Simulation summary

With LAK on r2SCAN geometries, we obtain for an O atom (bonded to 2 In and 1 Ga; 2.90 Å from the defect) at an O vacancy holding one H (charge -1; as H on metal; the missing O was bonded to 2 In and 1 Ga; nearest metals Ga at 1.8 Å, In at 2.2 Å, Zn at 2.7 Å, Ga at 3.0 Å and In at 3.2 Å) in low-density amorphous structure of InGaZnO4 at 4.75 grams per cubic centimetre (remark: such values missed their lab check; a learned potential made the glass; it may ionize in a larger cell; metals trap two of the electrons, and in HSE06 such forms are almost never as stable as charge +1; the sign means little, as η is near 1) a C_Q(¹⁷O) of 4.31 MHz.